crystal  symmetry  theory  result
Dy$_4$TeSe$_5$  Fdd2  r²SCAN+rVV10  ρ 6.61 g/cm³; formation energy with respect to competing phases 1 meV/atom
ScZr$_3$C$_3$  Cm  r²SCAN+rVV10  ρ 5.64 g/cm³; formation energy with respect to competing phases 22 meV/atom; crystal binding energy relative to isolated atoms 7.36 eV atom⁻¹; DOS at the Fermi level 0.24 per eV per atom